Calculated properties

compound  space group  case  functional  remark  result
tetragonal CuMnN  P4/nmm, tetragonal  external pressure of 12 GPa  DFT (r2SCAN)  -  lattice parameter a 2.817 Å; unit-cell edge length c 7.217 Å; ρ_calc 7.683 g/cc; average distance from each atom to its closest neighbor 1.970 Å; mean distance between the manganese site and the 5 closest atoms 2.020 Å
monoclinic CaH4O2BrCl  Cm, monoclinic  -  AM05  -  directional harmonic mean hole mass ⟨1/mh*⟩⁻¹ 1.745 mₑ
trigonal Ga5InP5Sb  P3m1, trigonal  +1.2% equibiaxial strain in (0001)  r2SCAN+SOC  -  strain energy Es 3.472 meV per atom; half-trace of the in-plane stress tensor (compression negative) 2.006 GPa
ScGaAl2N4  Cm  -2% uniaxial strain along [001]  SevenNet-l3i5+D3(BJ) (machine-learned potential)  -  cell volume per atom 11.5 Å3/atom
tetragonal RhPtB2  I-4m2, tetragonal  external pressure of 4.5 GPa  rev-vdW-DF2  -  cell volume per atom 13.2 Å3/atom
orthorhombic AlIn2As3  C2221, orthorhombic  -  DFT (r2SCAN)  -  softest optical mode frequency at q = 0 (negative if unstable) 54.72 cm^-1; directionally averaged lattice thermal conductivity κL at 300 K 14.84 W/m-K; average lattice thermal conductivity of the isotopically pure crystal at 300 K 14.86 W/m-K
tetragonal Au4Ti  I4/m, tetragonal  uniaxial [100] strain of +1.5%  DFT (r2SCAN)  -  softest optical mode frequency at q = 0 (negative if unstable) 63.99 cm^-1
trigonal Fe2CaBa3Se9  P3m1, trigonal  -  hybrid DFT (HSE06)  not the ground state  calculated band gap 0.00 eV